First-principles data

We ran r²SCAN on Sr2H3Br (P-3m1) and found that its net magnetic moment is 0.00 μB per atom.

When In2Ge2O7 (Fd-3m) is calculated with r²SCAN, the net magnetic moment is 0.00 μB per atom.

When SbAsTe3 (P-3m1) is calculated with optB86b-vdW, the net magnetic moment is 0.00 μB per atom.

We ran r²SCAN on Ba2Ag3Ge5 (P42/mcm, #132) and found that its net magnetic moment is 0.00 μB per atom.

When SrTaO3F (Cmc21, #36) is calculated with r²SCAN, the net magnetic moment is 0.00 μB per atom.

We ran r²SCAN on Ca2Ga3Al (P-6m2, #187) and found that its net magnetic moment is 0.00 μB per atom.

When Y3HgInCl12 (C2/m, #12) is calculated with r2SCAN+rVV10, the net magnetic moment is 0.00 μB per atom.

We ran r²SCAN on Ca2NiSe (Cmcm, #63) and found that its net magnetic moment is 0.00 μB per atom.

When CaGeF6 (R-3) is calculated with r²SCAN, the net magnetic moment is 0.00 μB per atom.

When Hg3V2O8 (P21/c, #14) is calculated with r2SCAN+rVV10, the net magnetic moment is 0.00 μB per atom.

When Rb4Bi2O5 (P21/m) is calculated with r2SCAN+rVV10, the net magnetic moment is 0.00 μB per atom.

We ran r2SCAN+rVV10 on BaBeCl4 (I41/a, #88) and found that its net magnetic moment is 0.00 μB per atom.

When rock-salt GeSe (Fm-3m) is calculated with r2SCAN+rVV10, the net magnetic moment is 0.00 μB per atom.

We ran r²SCAN on Li4NH (R-3m, #166) and found that its net magnetic moment is 0.00 μB per atom.

When HfRu2Si2 (I4/mmm, #139) is calculated with r²SCAN, the net magnetic moment is 0.00 μB per atom.

We ran r2SCAN+rVV10 on SnWO4 (P213) and found that its net magnetic moment is 0.00 μB per atom.